Relaxed structures from a DFT study of the reaction SiCl2(g) + H* → SiHCl2* (insertion in a surface bond) at a surface Si atom on H-covered 3C-SiC(001)-2×1

They can include metastable forms and reference structures, such as a clean host or a free molecule. Learned potentials proposed many of the starting structures, and made any amorphous part.

A slab (C48Cl2H32Si65), relaxed in r2SCAN+rVV10 with the first 48 atoms held:
147
Lattice="12.311 0 0 0 12.311 0 0 0 25" pbc="T T F"
H 1.539 1.739 6
H 4.617 1.739 6
H 7.694 1.739 6
H 10.772 1.739 6
H 1.539 4.416 6
H 4.617 4.416 6
H 7.694 4.416 6
H 10.772 4.416 6
H 1.539 7.895 6
H 4.617 7.895 6
H 7.694 7.895 6
H 10.772 7.895 6
H 1.539 10.572 6
H 4.617 10.572 6
H 7.694 10.572 6
H 10.772 10.572 6
Si 1.539 1.21 7.393
Si 4.617 1.21 7.393
Si 7.694 1.21 7.393
Si 10.772 1.21 7.393
Si 1.539 4.946 7.393
Si 4.617 4.946 7.393
Si 7.694 4.946 7.393
Si 10.772 4.946 7.393
Si 1.539 7.365 7.393
Si 4.617 7.365 7.393
Si 7.694 7.365 7.393
Si 10.772 7.365 7.393
Si 1.539 11.101 7.393
Si 4.617 11.101 7.393
Si 7.694 11.101 7.393
Si 10.772 11.101 7.393
C 0 1.539 8.399
C 3.078 1.539 8.399
C 6.156 1.539 8.399
C 9.233 1.539 8.399
C 0 4.617 8.399
C 3.078 4.617 8.399
C 6.156 4.617 8.399
C 9.233 4.617 8.399
C 0 7.694 8.399
C 3.078 7.694 8.399
C 6.156 7.694 8.399
C 9.233 7.694 8.399
C 0 10.772 8.399
C 3.078 10.772 8.399
C 6.156 10.772 8.399
C 9.233 10.772 8.399
Si 3.089 0 9.527
Si 6.143 0 9.527
Si 9.246 0 9.527
Si 12.299 0 9.527
Si 3.088 3.077 9.456
Si 6.143 3.078 9.456
Si 9.246 3.078 9.456
Si 12.3 3.078 9.457
Si 3.089 6.156 9.526
Si 6.143 6.156 9.526
Si 9.247 6.156 9.527
Si 12.299 6.156 9.527
Si 3.089 9.233 9.456
Si 6.144 9.233 9.456
Si 9.246 9.233 9.457
Si 12.3 9.233 9.457
C 1.539 3.077 10.534
C 7.694 3.077 10.533
C 1.539 9.233 10.534
C 7.695 9.234 10.534
C 1.539 0 10.576
C 4.616 0 10.626
C 7.695 0 10.573
C 10.772 0 10.628
C 4.616 3.077 10.585
C 10.772 3.078 10.587
C 1.539 6.155 10.575
C 4.617 6.156 10.628
C 7.695 6.156 10.577
C 10.772 6.156 10.63
C 4.617 9.233 10.586
C 10.772 9.233 10.588
Si 1.539 1.552 11.624
Si 7.695 1.551 11.623
Si 1.539 4.603 11.624
Si 7.699 4.601 11.62
Si 1.539 7.707 11.624
Si 7.699 7.711 11.623
Si 1.539 10.759 11.625
Si 7.696 10.761 11.622
Si 4.616 1.551 11.717
Si 10.772 1.551 11.719
Si 4.612 4.602 11.713
Si 10.774 4.603 11.718
Si 4.613 7.708 11.716
Si 10.774 7.707 11.721
Si 4.616 10.761 11.717
Si 10.772 10.76 11.719
C 0.02 1.545 12.76
C 3.058 1.545 12.76
C 6.176 1.545 12.755
C 9.213 1.546 12.759
C 0.021 4.611 12.761
C 3.057 4.609 12.757
C 6.172 4.603 12.757
C 9.214 4.607 12.76
C 0.022 7.7 12.762
C 3.058 7.701 12.759
C 6.174 7.706 12.763
C 9.212 7.703 12.766
C 0.02 10.765 12.76
C 3.058 10.765 12.76
C 6.176 10.768 12.752
C 9.213 10.765 12.759
Si 6.521 6.154 13.748
Si 0.348 0 13.791
Si 2.73 0 13.791
Si 6.503 0 13.787
Si 8.884 0 13.789
Si 0.349 3.077 13.807
Si 2.73 3.077 13.807
Si 6.503 3.07 13.811
Si 8.884 3.075 13.811
Si 0.352 6.155 13.793
Si 2.736 6.154 13.79
Si 8.899 6.153 13.791
Si 0.349 9.234 13.808
Si 2.731 9.233 13.809
Si 6.504 9.245 13.809
Si 8.883 9.238 13.814
H 3.439 0 15.095
H 9.593 0.001 15.094
H 11.949 0 15.095
H 3.445 3.081 15.107
H 5.769 3.066 15.098
H 9.603 3.074 15.109
H 11.943 3.078 15.107
H 9.601 6.148 15.097
H 3.464 6.152 15.086
H 5.768 6.161 15.07
H 11.953 6.154 15.097
H 3.447 9.229 15.109
H 9.599 9.242 15.113
H 11.941 9.233 15.107
H 5.757 9.262 15.092
H 5.791 12.31 15.09
Si 6.855 6.889 16.673
Cl 7.36 4.912 17.204
Cl 4.985 7.112 17.603

A slab (C48Cl2H32Si65), relaxed in r2SCAN+rVV10 with the first 48 atoms held:
147
Lattice="12.311 0 0 0 12.311 0 0 0 25" pbc="T T F"
H 1.539 1.739 6
H 4.617 1.739 6
H 7.694 1.739 6
H 10.772 1.739 6
H 1.539 4.416 6
H 4.617 4.416 6
H 7.694 4.416 6
H 10.772 4.416 6
H 1.539 7.895 6
H 4.617 7.895 6
H 7.694 7.895 6
H 10.772 7.895 6
H 1.539 10.572 6
H 4.617 10.572 6
H 7.694 10.572 6
H 10.772 10.572 6
Si 1.539 1.21 7.393
Si 4.617 1.21 7.393
Si 7.694 1.21 7.393
Si 10.772 1.21 7.393
Si 1.539 4.946 7.393
Si 4.617 4.946 7.393
Si 7.694 4.946 7.393
Si 10.772 4.946 7.393
Si 1.539 7.365 7.393
Si 4.617 7.365 7.393
Si 7.694 7.365 7.393
Si 10.772 7.365 7.393
Si 1.539 11.101 7.393
Si 4.617 11.101 7.393
Si 7.694 11.101 7.393
Si 10.772 11.101 7.393
C 0 1.539 8.399
C 3.078 1.539 8.399
C 6.156 1.539 8.399
C 9.233 1.539 8.399
C 0 4.617 8.399
C 3.078 4.617 8.399
C 6.156 4.617 8.399
C 9.233 4.617 8.399
C 0 7.694 8.399
C 3.078 7.694 8.399
C 6.156 7.694 8.399
C 9.233 7.694 8.399
C 0 10.772 8.399
C 3.078 10.772 8.399
C 6.156 10.772 8.399
C 9.233 10.772 8.399
Si 3.09 0 9.527
Si 6.143 0 9.527
Si 9.246 0 9.527
Si 12.299 0 9.527
Si 3.089 3.077 9.456
Si 6.143 3.078 9.456
Si 9.245 3.078 9.456
Si 12.3 3.077 9.456
Si 3.089 6.156 9.526
Si 6.143 6.156 9.526
Si 9.247 6.156 9.527
Si 12.299 6.156 9.527
Si 3.089 9.234 9.456
Si 6.144 9.233 9.457
Si 9.246 9.233 9.457
Si 12.3 9.233 9.457
C 1.538 3.077 10.533
C 7.694 3.077 10.533
C 1.539 9.234 10.534
C 7.694 9.233 10.535
C 1.539 0 10.576
C 4.616 0 10.627
C 7.695 0 10.574
C 10.772 0 10.628
C 4.617 3.077 10.585
C 10.773 3.077 10.586
C 1.539 6.156 10.575
C 4.617 6.156 10.628
C 7.694 6.156 10.577
C 10.772 6.156 10.629
C 4.617 9.234 10.586
C 10.772 9.233 10.588
Si 1.539 1.552 11.624
Si 7.695 1.551 11.623
Si 1.538 4.603 11.622
Si 7.698 4.602 11.621
Si 1.538 7.708 11.623
Si 7.699 7.709 11.625
Si 1.539 10.759 11.625
Si 7.695 10.76 11.624
Si 4.616 1.551 11.718
Si 10.773 1.551 11.718
Si 4.613 4.603 11.714
Si 10.775 4.603 11.717
Si 4.613 7.709 11.716
Si 10.774 7.707 11.72
Si 4.616 10.761 11.718
Si 10.772 10.76 11.719
C 0.02 1.546 12.76
C 3.058 1.546 12.76
C 6.176 1.546 12.757
C 9.213 1.546 12.759
C 0.021 4.611 12.761
C 3.057 4.608 12.754
C 6.171 4.608 12.761
C 9.214 4.607 12.757
C 0.022 7.7 12.761
C 3.057 7.702 12.756
C 6.172 7.706 12.764
C 9.214 7.702 12.765
C 0.02 10.765 12.76
C 3.058 10.765 12.76
C 6.176 10.767 12.757
C 9.213 10.766 12.758
Si 0.348 0 13.791
Si 2.73 0 13.791
Si 6.503 0 13.789
Si 8.885 0 13.79
Si 0.349 3.078 13.807
Si 2.73 3.078 13.805
Si 6.504 3.073 13.808
Si 8.887 3.077 13.807
Si 0.353 6.155 13.793
Si 2.737 6.155 13.784
Si 6.526 6.156 13.754
Si 8.902 6.15 13.791
Si 0.349 9.233 13.808
Si 2.731 9.232 13.808
Si 6.503 9.243 13.814
Si 8.885 9.238 13.813
H 5.793 0.003 15.093
H 9.594 0.002 15.094
H 3.448 3.085 15.106
H 5.776 3.071 15.101
H 9.604 3.08 15.107
H 11.944 3.079 15.107
H 5.83 6.134 15.115
H 9.608 6.132 15.093
H 3.47 6.153 15.075
H 11.957 6.156 15.099
H 3.448 9.227 15.107
H 5.767 9.248 15.1
H 9.61 9.246 15.106
H 11.943 9.233 15.108
H 3.439 12.309 15.095
H 11.95 12.309 15.095
Si 6.419 5.876 17.085
Cl 7.611 7.618 17.104
Cl 4.576 6.67 17.701

A slab (C48Cl2H32Si65), relaxed in r2SCAN+rVV10 with the first 48 atoms held:
147
Lattice="12.311 0 0 0 12.311 0 0 0 25" pbc="T T F"
H 1.539 1.739 6
H 4.617 1.739 6
H 7.694 1.739 6
H 10.772 1.739 6
H 1.539 4.416 6
H 4.617 4.416 6
H 7.694 4.416 6
H 10.772 4.416 6
H 1.539 7.895 6
H 4.617 7.895 6
H 7.694 7.895 6
H 10.772 7.895 6
H 1.539 10.572 6
H 4.617 10.572 6
H 7.694 10.572 6
H 10.772 10.572 6
Si 1.539 1.21 7.393
Si 4.617 1.21 7.393
Si 7.694 1.21 7.393
Si 10.772 1.21 7.393
Si 1.539 4.946 7.393
Si 4.617 4.946 7.393
Si 7.694 4.946 7.393
Si 10.772 4.946 7.393
Si 1.539 7.365 7.393
Si 4.617 7.365 7.393
Si 7.694 7.365 7.393
Si 10.772 7.365 7.393
Si 1.539 11.101 7.393
Si 4.617 11.101 7.393
Si 7.694 11.101 7.393
Si 10.772 11.101 7.393
C 0 1.539 8.399
C 3.078 1.539 8.399
C 6.156 1.539 8.399
C 9.233 1.539 8.399
C 0 4.617 8.399
C 3.078 4.617 8.399
C 6.156 4.617 8.399
C 9.233 4.617 8.399
C 0 7.694 8.399
C 3.078 7.694 8.399
C 6.156 7.694 8.399
C 9.233 7.694 8.399
C 0 10.772 8.399
C 3.078 10.772 8.399
C 6.156 10.772 8.399
C 9.233 10.772 8.399
Si 3.09 0 9.527
Si 6.143 0 9.527
Si 9.246 0 9.527
Si 12.299 0 9.527
Si 3.089 3.078 9.457
Si 6.143 3.078 9.456
Si 9.245 3.078 9.456
Si 12.3 3.078 9.456
Si 3.09 6.155 9.527
Si 6.142 6.155 9.527
Si 9.246 6.155 9.526
Si 12.3 6.155 9.526
Si 3.089 9.234 9.457
Si 6.143 9.233 9.456
Si 9.246 9.234 9.456
Si 12.301 9.234 9.456
C 1.539 3.078 10.534
C 7.694 3.077 10.534
C 1.539 9.234 10.534
C 7.695 9.234 10.533
C 1.539 0 10.576
C 4.616 0 10.628
C 7.694 0 10.573
C 10.773 0 10.626
C 4.617 3.078 10.588
C 10.772 3.078 10.586
C 1.539 6.156 10.575
C 4.617 6.155 10.63
C 7.694 6.155 10.577
C 10.772 6.155 10.628
C 4.616 9.233 10.587
C 10.773 9.234 10.585
Si 1.538 1.552 11.625
Si 7.693 1.55 11.622
Si 1.539 4.604 11.624
Si 7.689 4.6 11.623
Si 1.539 7.708 11.623
Si 7.689 7.71 11.62
Si 1.539 10.759 11.624
Si 7.694 10.76 11.623
Si 4.616 1.551 11.719
Si 10.773 1.55 11.717
Si 4.615 4.603 11.72
Si 10.776 4.602 11.716
Si 4.615 7.708 11.718
Si 10.777 7.709 11.713
Si 4.617 10.76 11.719
Si 10.773 10.761 11.717
C 0.019 1.546 12.76
C 3.057 1.546 12.76
C 6.176 1.546 12.759
C 9.213 1.543 12.752
C 0.02 4.61 12.759
C 3.056 4.611 12.762
C 6.176 4.608 12.765
C 9.215 4.605 12.763
C 0.021 7.702 12.757
C 3.056 7.7 12.761
C 6.175 7.704 12.761
C 9.217 7.708 12.757
C 0.02 10.766 12.76
C 3.058 10.766 12.76
C 6.176 10.765 12.759
C 9.213 10.766 12.756
Si 8.868 6.157 13.747
Si 0.348 0 13.791
Si 2.729 0 13.791
Si 6.504 0 13.79
Si 8.886 0 13.787
Si 0.347 3.078 13.809
Si 2.729 3.077 13.808
Si 6.506 3.073 13.814
Si 8.885 3.066 13.809
Si 0.341 6.157 13.789
Si 2.726 6.156 13.793
Si 6.489 6.158 13.791
Si 0.348 9.234 13.807
Si 2.729 9.234 13.807
Si 6.505 9.236 13.812
Si 8.886 9.241 13.811
H 3.44 0 15.095
H 5.796 0 15.095
H 9.599 0.002 15.089
H 11.949 0 15.095
H 9.632 3.049 15.092
H 3.448 3.078 15.107
H 5.789 3.07 15.113
H 11.942 3.082 15.109
H 9.62 6.149 15.07
H 3.436 6.156 15.097
H 5.789 6.161 15.098
H 11.925 6.159 15.086
H 3.447 9.233 15.107
H 5.786 9.236 15.11
H 9.62 9.245 15.098
H 11.943 9.229 15.107
Si 8.542 5.421 16.681
Cl 8.024 7.397 17.204
Cl 10.417 5.217 17.604
